| formula | symmetry | case | method | result |
|---|---|---|---|---|
| ZrTaTi₂ | Fm3̄m | - | SCAN | average volume per atom 18.2 Å^3/atom |
| Ca₃Zn | Pm3̄m | - | HSE06 hybrid DFT | electronic DOS in a window of about ±0.2 eV centered on the Fermi energy 0.853 states/eV per atom |
| YScCO | P6₃mc | - | r2SCAN meta-GGA | direction-averaged hole mass mh (harmonic mean) 1.180 m₀ |
| SrIn2SnO6 | R3 | - | HSE06+BSE | real part of the complex refractive index at 589 nm with excitonic effects 2.127 |
| LaCu2Si3 | P6/mmm | - | optB86b-vdW | average volume per atom 16.2 Å^3/atom |
| SrCa₃Ge₄ | Cm | +2% axial strain along [100] at fixed cross-section | r2SCAN meta-GGA | electronic DOS in a window of about ±0.2 eV centered on the Fermi energy 0.348 states/eV per atom; E_strained − E_unstrained 3.155 meV/atom; tension-positive uniaxial stress 1.885 GPa |
| Sc₄SbTe₄ | C2/m | - | r2SCAN meta-GGA | E_f -1.39 eV atom⁻¹ |
| In₅NAs₃Sb | R3m | - | SevenNet-0 (machine-learned potential) | E_f 0.02 eV atom⁻¹ |
| SrHfO3 | Cmcm | +3% biaxial strain in the (001) plane, other dimensions held | r2SCAN meta-GGA | average nearest-neighbor distance ⟨dNN⟩ 2.197 Å; shortest Sr nearest-neighbour distance 2.504 Å; longest Sr–X distance (X = first-shell neighbor) 2.778 Å |
| MgLaPd2Al | I-4m2 | - | r2SCAN meta-GGA | D_calc 6.508 g/cc; average nearest-neighbor distance ⟨dNN⟩ 2.740 Å; a-axis lattice constant 4.183 Å; lattice parameter c 11.76 Å; Al-site bond length averaged over the 8 nearest neighbours 2.783 Å |
| Mo3TeS8 | R-3m | - | PBEsol+DMFT | max. long-lived d moment (PM state) 0.966 μB; largest instantaneous d-shell moment m_inst 2.019 μB; mass enhancement m*/m 2.132 |
| Al₂In₂PAsSb₂ | Fmm2 | ε_[100] = -2%, uniaxial | HSE06 hybrid DFT | computed band gap Eg 0.71 eV |